Calculated properties

PBEsol on HSE06 geometries gives the complex formed by a missing carbon atom and silicon on the carbon site in 4H-SiC (4H polytype, charge -1, spin 1/2, on the quasi-cubic site of C and the quasi-cubic site of C, about C1 symmetry, nucleus: C with 4 Si at 1.87 to 1.96 Å, 4.64 Å from the atom with the most spin, mean of 2 alike) a ¹³C Fermi contact term a of 48.0 MHz, an anisotropic ¹³C HFC A_aniso (A∥ = A_iso + 2A_aniso) of 4.09 MHz and a spin density integrated over the atom's Voronoi cell of 0.057 electrons.